First-principles data

1. Ru(dmbd)(CO)3 adsorbed on Ru(0001) precovered with 3.8 CO per nm², 1.59 nm² cell, dmbd: 2,3-dimethylbutadiene: rev-vdW-DF2 (remark: this method missed its lab check on clean surfaces; a ligand is bound by another atom than usual; an adsorbed state may be short-lived) energy of adsorption (negative = exothermic) -3.88 eV
2. MoCl4 on Mo(321) with 7.2 preadsorbed Cl atoms per nm², surface cell area 1.11 nm²: r2SCAN+rVV10//rev-vdW-DF2 (remark: the same calculation in rev-vdW-DF2 missed its lab check on clean surfaces; the layer rearranges into a higher form than its reference, and a lower one may exist; an adsorbed state may be short-lived; it may split as it lands) energy of adsorption (negative = exothermic) -3.45 eV, ΔΔE_ads vs. clean surface (positive = weaker binding) 2.76 eV
3. AlI3 adsorbed on Al-terminated θ-CuAl2(001) precovered with 2.2 hfac per nm², 1.83 nm² cell, hfac: hexafluoroacetylacetonate: RPBE//rev-vdW-DF2 (remark: the same calculation in rev-vdW-DF2 missed its lab check on clean surfaces; the surface itself rearranges; the layer rearranges into a higher form than its reference, and a lower one may exist; an adsorbed state may be short-lived; the layer has a lower arrangement that the search missed; the search may have missed a lower arrangement of the layer) energy of adsorption (negative = exothermic) 0.89 eV
4. bare m-HfO2(001) with adsorbed H2O2, associative (non-dissociative) adsorption at 0.95 nm⁻²: r2SCAN+rVV10 (remark: the surface is metastable, as it has a lower form; at best metastable, as a reacted form is lower in r2SCAN+rVV10; a bond of the surface opens) adsorption energy, defined as E(adsorbate/surface) − E(surface) − E(free adsorbate) -1.80 eV
5. SiH3N(CH3)2 on Ni/Si-terminated NiSi(111) with preadsorbed Cp (1.9 nm⁻²), surface cell area 1.54 nm²: optB88-vdW//rev-vdW-DF2 (remark: the same calculation in rev-vdW-DF2 missed its lab check on clean surfaces; an adsorbed state may be short-lived) energy of adsorption (negative = exothermic) -0.90 eV
6. chd adsorbed on Rh(111) precovered with 1.9 (Cp) per nm², 1.57 nm² cell, chd: 1,3-cyclohexadiene: optB88-vdW//rev-vdW-DF2 (remark: the same calculation in rev-vdW-DF2 missed its lab check on clean surfaces) energy of adsorption (negative = exothermic) -2.10 eV
7. GaMe3 adsorbed on GaN(0001), with three Cl for every four top Ga atoms, associative (non-dissociative) adsorption at 0.95 nm⁻²: rev-vdW-DF2//r2SCAN+rVV10 (remark: not checked against measurements; partly dissociated, with a bond stretched by over 18%; the slab has an unscreened polarization field; at best metastable, as a reacted form is lower in r2SCAN+rVV10; a bond of the surface opens) adsorption energy, defined as E(adsorbate/surface) − E(surface) − E(free adsorbate) -0.46 eV
8. Al(EtCp) adsorbed on Al-terminated Ni2Al3(10-11): rev-vdW-DF2 (remark: this method missed its lab check) energy of adsorption (negative = exothermic) -1.88 eV, formation energy relative to Al(s), CH4(g) and H2(g) 5.97 eV
9. Al(acac)Cl2 adsorbed on Al-terminated NiAl(100), acac: acetylacetonate: r2SCAN+rVV10//rev-vdW-DF2 (remark: the same calculation in rev-vdW-DF2 missed its lab check; an adsorbate has partly split) energy of adsorption (negative = exothermic) -3.85 eV, formation energy relative to Al(s), CH4(g), H2O(g), HCl(g) and H2(g) -2.28 eV
10. CF2 adsorption on AlN(0001) covered by OH on 0.75 and H2O on 0.25 of the top Al atoms, associative (non-dissociative) adsorption at 1.00 nm⁻²: RPBE-D3//r2SCAN+rVV10 (remark: not checked against measurements; the slab has an unscreened polarization field; the surface is metastable, as it has a lower form; at best metastable, as a reacted form is lower in r2SCAN+rVV10) adsorption energy, defined as E(adsorbate/surface) − E(surface) − E(free adsorbate) -0.25 eV
11. CH3C(CH2)OH adsorbed on Ir(100): r2SCAN+rVV10//rev-vdW-DF2 (remark: the same calculation in rev-vdW-DF2 missed its lab check) energy of adsorption (negative = exothermic) -2.15 eV, formation energy w.r.t. CH4(g) + H2O(g) + H2(g) 1.58 eV
12. Co(iPr-amd)2 adsorbed on Si-terminated CoSi2(111) precovered with 0.7 iPr-amd per nm², 1.49 nm² cell, iPr-amd: N,N'-diisopropylacetamidinate: RPBE//rev-vdW-DF2 (remark: the same calculation in rev-vdW-DF2 missed its lab check on clean surfaces; may be bound too weakly, as this method favours another spin) energy of adsorption (negative = exothermic) 2.89 eV
13. AlEt3 adsorbed on fluorinated anatase TiO2(101), with 5.2 terminal F and 5.2 bridging F per nm², coverage 0.86 per nm², intact: r2SCAN+rVV10 (remark: not checked against measurements; the gap nearly closes, so it's sensitive to the cell and method; counts from the monomer, though the vapour can be largely dimers; at best metastable, as a reacted form is lower in r2SCAN+rVV10) adsorption energy, defined as E(adsorbate/surface) − E(surface) − E(free adsorbate) -1.54 eV
14. SiH3N(CH3)2 on Si-terminated TaSi2(10-12) with 7.9 preadsorbed CH3 per nm², surface cell area 1.53 nm²: rev-vdW-DF2 (remark: this method missed its lab check on clean surfaces; the surface itself rearranges; an adsorbed state may be short-lived; it may split as it lands; the layer has a lower arrangement that the search missed) energy of adsorption (negative = exothermic) -0.48 eV
15. Co(CO)3(NO) adsorbed on Si(111), with one H on each top Si atom, coverage 0.87 per nm², intact: rev-vdW-DF2//r2SCAN+rVV10 (remark: not checked against measurements) adsorption energy, defined as E(adsorbate/surface) − E(surface) − E(free adsorbate) -0.27 eV
16. Si3H8 adsorbed on the F-precovered (14.5 nm⁻²), Si-terminated (112) surface of tetragonal MoSi2, surface cell area 1.24 nm²: optB88-vdW//rev-vdW-DF2 (remark: the same calculation in rev-vdW-DF2 missed its lab check on clean surfaces; the surface itself rearranges; the layer rearranges into a lower form than its reference; may include a further rebuilding of the surface) energy of adsorption (negative = exothermic) -0.78 eV, ΔΔE_ads vs. clean surface (positive = weaker binding) -0.14 eV
17. CH4 adsorption on the bare tetragonal-phase SrTiO3(001) slab, TiO2 termination, associative (non-dissociative) adsorption at 0.83 nm⁻²: r2SCAN+rVV10 (remark: the real surface's reconstruction is left out) adsorption energy, defined as E(adsorbate/surface) − E(surface) − E(free adsorbate) -0.26 eV
18. pyridine adsorbed on the clean Ag(111) surface, associative (non-dissociative) adsorption at 0.87 nm⁻²: rev-vdW-DF2 (remark: the same calculation in r2SCAN+rVV10 missed its lab check) adsorption energy, defined as E(adsorbate/surface) − E(surface) − E(free adsorbate) -0.61 eV
19. CH3 adsorbed on the Al-terminated Al3Ta(110) surface pre-covered by 9.3 C nm⁻², surface cell area 1.4 nm²: RPBE//rev-vdW-DF2 (remark: the same calculation in rev-vdW-DF2 missed its lab check on clean surfaces; the surface itself rearranges; the layer rearranges into a lower form than its reference; the layer has a lower arrangement that the search missed; the search may have missed a lower arrangement of the layer; may include a further rebuilding of the surface) energy of adsorption (negative = exothermic) -2.18 eV
20. WF6 adsorbed on α-cristobalite SiO2(101) with 4.9 OCH3 per nm², coverage 0.61 per nm², intact: rev-vdW-DF2//r2SCAN+rVV10 (remark: not checked against measurements) adsorption energy, defined as E(adsorbate/surface) − E(surface) − E(free adsorbate) -0.21 eV
21. Al(CH3)3_ad on the RhAl(110) facet terminated by both Al and Rh and already bearing PF3 at a surface density of 3.0 nm⁻², surface cell area 1.01 nm²: RPBE//rev-vdW-DF2 (remark: the same calculation in rev-vdW-DF2 missed its lab check on clean surfaces; a bond is so stretched that an adsorbate may be little more than its pieces; an adsorbed state may be short-lived) energy of adsorption (negative = exothermic) 0.42 eV, ΔΔE_ads vs. clean surface (positive = weaker binding) 0.84 eV
22. OH* on bixbyite In2O3(111) fluorinated to 10.1 F per nm², associative (non-dissociative) adsorption at 0.56 nm⁻²: rev-vdW-DF2//r2SCAN+rVV10 (remark: not checked against measurements; one of several forms of this termination; a bond of the surface opens) adsorption energy, defined as E(adsorbate/surface) − E(surface) − E(free adsorbate) -1.09 eV
23. TiCl4 adsorbed on Si-terminated C54-TiSi2(111) precovered with 3.7 N(CH3)2 per nm², 1.36 nm² cell: optB88-vdW//rev-vdW-DF2 (remark: the same calculation in rev-vdW-DF2 missed its lab check on clean surfaces) energy of adsorption (negative = exothermic) -0.87 eV
24. pyridine adsorbed on Ge(100)-(2×1), with one SH and one H on each dimer, and every SH on the same side of the row, coverage 0.78 per nm², intact: HSE06-D3//r2SCAN+rVV10 (remark: not checked against measurements; at best metastable, as a reacted form is lower in r2SCAN+rVV10) adsorption energy, defined as E(adsorbate/surface) − E(surface) − E(free adsorbate) -0.67 eV
25. SiMe3Cl adsorbed on bare rutile GeO2(110), coverage 0.93 per nm², intact: HSE06-D3//r2SCAN+rVV10 (remark: not checked against measurements; depends on the slab's thickness; at best metastable, as a reacted form is lower in r2SCAN+rVV10) adsorption energy, defined as E(adsorbate/surface) − E(surface) − E(free adsorbate) -1.06 eV
26. SiH4 adsorbed on Si-terminated tetragonal WSi2(112) precovered with 4.0 N(CH3)2 per nm², 1.24 nm² cell: rev-vdW-DF2 (remark: this method missed its lab check on clean surfaces) energy of adsorption (negative = exothermic) -0.24 eV, ΔΔE_ads vs. clean surface (positive = weaker binding) -0.01 eV
27. N atom adsorbed on the amorphous Ta2O5 surface at 4.7 OH/nm², adsorbate loading of 0.79 per nm²: HSE06-D3//r2SCAN+rVV10 (remark: not checked against measurements; one small patch, and a learned potential made the glass; the surface is metastable, as it has a lower form; a bond of the surface opens) adsorption energy, defined as E(adsorbate/surface) − E(surface) − E(free adsorbate) -1.60 eV, E_ads (vs. ½ N2) 3.31 eV
28. SiBr4* on Si-terminated Mo3Si(110) precovered with 11.8 Si*/nm², surface cell area 1.35 nm²: r2SCAN+rVV10//rev-vdW-DF2 (remark: the same calculation in rev-vdW-DF2 missed its lab check on clean surfaces) energy of adsorption (negative = exothermic) -0.58 eV
29. NF3/hexagonal La2O3(0001) (clean), associative (non-dissociative) adsorption at 0.83 nm⁻²: RPBE-D3//r2SCAN+rVV10 (remark: not checked against measurements; at best metastable, as a reacted form is lower in r2SCAN+rVV10) adsorption energy, defined as E(adsorbate/surface) − E(surface) − E(free adsorbate) -0.15 eV
30. CpZr(NMe2)3 precursor adsorbed on clean Ta(110), associative (non-dissociative) adsorption at 0.81 nm⁻²: vdW-DF2 (remark: the same calculation in r2SCAN+rVV10 missed its lab check; partly dissociated, with a bond stretched by over 18%; at best metastable, as a reacted form is lower in r2SCAN+rVV10) adsorption energy, defined as E(adsorbate/surface) − E(surface) − E(free adsorbate) -1.58 eV
31. W(CO)6 on clean GaAs(110), associative (non-dissociative) adsorption at 0.74 nm⁻²: rev-vdW-DF2//r2SCAN+rVV10 (remark: the same calculation in r2SCAN+rVV10 missed its lab check) adsorption energy, defined as E(adsorbate/surface) − E(surface) − E(free adsorbate) -0.42 eV